Crystal & Space group & Case & Theory & Remark & Result \\
\hline
gas-phase dissociative ionization e⁻ + PCl2(OSiMe3) → PCl2 + OSiMe3⁺ (rearranged) + 2 e⁻ & - & - & ωB97M-V//ωB97X-D3(BJ) & not checked against measurements & minimum energy thermochemically required for the reaction at 0 K 10.41 eV \\
amorphous Al2O3 surface bearing 7.2 OH groups per nm² & - & reaction O-H* + SiMe3Cl → O-SiMe3* + HCl (SiMe3Cl = chlorotrimethylsilane), surface cell area 1.11 nm², p = 10 Pa & transition-state theory on rev-vdW-DF2//r2SCAN+rVV10 & this method missed its lab check on sticking probabilities; a lower path may exist; one patch of a glass that a learned potential made; other bonds change too; the slab has a lower form & Arrhenius activation energy of the reaction from the adsorbed state at 250 °C 0.53 eV; log10 of the rate constant from the adsorbed state in s⁻¹ at 250 °C 5.8; log10 of the backward rate constant (s⁻¹) at 250 °C 6.3; lg of the reactive collision probability at the surface at 250 °C -5.4 \\
CHCHCHCHCO* + O* → CCHCHCHCO* + OH* on Rh(111) & - & - & rev-vdW-DF2 & - & C–H distance in the transition state, breaking bond 1.40 Å; transition-state H–O distance for the bond being formed 1.29 Å; imaginary frequency of the transition state (magnitude, rigid slab) 1717 1/cm; transition-state net Bader charge of the adsorbate -1.21 e; ZPE correction to the forward barrier -0.15 eV \\
V_O–N complex near the a-Al2O3/a-InGaZn4O7 interface & - & 0.2 Å into the a-Al2O3 from interface 1 & HSE06 & one site in one model; this method missed its lab check & Fermi contact coupling of 14N at the atom carrying the most spin, charge state +3 19.4 MHz \\
gaseous CoBr & - & - & PBE0-D3(BJ) & - & coordination bond length Co-Br, central atom to ligand 2.208 Å; IAO atomic charge at the Co center 0.54 e; atoms-in-molecules (AIM) charge of the central Co atom 0.53 e \\
bare TiN(100) & - & reaction butanal → C4H7O* + H* (by C-H scission, with the H going to the surface's N), 1.16 nm² cell & rev-vdW-DF2//r2SCAN+rVV10 & not checked against measurements & reaction energy to the adsorbed products, relative to the separated reactants -0.56 eV \\
CH3CCH adsorbed on Ru/Si-terminated CsCl-type RuSi(110) & - & - & rev-vdW-DF2 & this method missed its lab check on binding energies & adsorption Gibbs free energy ΔG_ads(T, p) at T = 200 °C and p = 10 Pa, harmonic approximation -0.45 eV; adsorption Gibbs free energy ΔG_ads(T, p) at T = 300 °C and p = 10 Pa, harmonic approximation -0.18 eV; adsorption Gibbs free energy ΔG_ads(T, p) at T = 400 °C and p = 10 Pa, harmonic approximation 0.09 eV \\
gaseous ZnMe(CF3) & - & name: methyl(trifluoromethyl)zinc & PBE0-D3(BJ)//ωB97X-D3(BJ) & not checked against measurements & ionization energy (adiabatic) 9.48 eV; EA_ad 0.17 eV; vertical detachment energy of the anion 1.16 eV \\
orthorhombic Nb3Cl7 & #64 & - & r2SCAN+rVV10//rev-vdW-DF2 & not checked against measurements & Gibbs formation energy at 200 °C under 1 bar Cl2, from solid Nb, harmonic phonons -1.296 eV/atom; Gibbs formation energy at 300 °C under 1 bar Cl2, from solid Nb, harmonic phonons -1.237 eV/atom; Gibbs formation energy at 400 °C under 1 bar Cl2, from solid Nb, harmonic phonons -1.178 eV/atom \\
free-standing HfO2 slab (parent phase: antipolar orthorhombic Pbca, orientation: (100), cation layers: 6) & - & indexed with a = 10.0 Å, b = 5.2 Å, c = 5.0 Å, clean slab biaxially strained by +1.5% & r2SCAN+rVV10 & not checked against measurements; it may have no barrier to the lower form; only metastable; the k-mesh can miss a band edge & mean ionization potential (IP) of the top and bottom surfaces 7.44 eV; electron affinity referenced to the mean vacuum level of the two surfaces 3.23 eV; calculated E_g (counting any surface states) 4.21 eV \\
bare GaN(10-10) & - & reaction NH2N(CH3)2(g) → NH2* + N(CH3)2* (dissociative adsorption; NH2 goes to the N atom and N(CH3)2 to the Ga atom) at two top atoms that surface each other across a trough (bare Ga and bare N), cell cross-section 1.32 nm² parallel to the surface & HSE06-D3(BJ)//r2SCAN+rVV10 & r2SCAN+rVV10 missed its lab check on barriers & activation barrier from the adsorbed state 2.88 eV; saddle-point energy relative to the separated reactants 0.59 eV; barrier for the reverse reaction 2.21 eV \\
gas-phase electron-impact dissociative ionization e + SiF(OH)3 → SiF(OH)2⁺ + OH + 2e & - & - & B2GP-PLYP-D3(BJ)//ωB97X-D3(BJ) & not checked against measurements & minimum energy thermochemically required for the reaction at 0 K 13.24 eV \\